[HSE06+D3(BJ)] Mo2TiSe6 [P3m1, No. 156], -0.5% equibiaxial strain in (0001): mean atomic volume = 19.1 Å^3/atom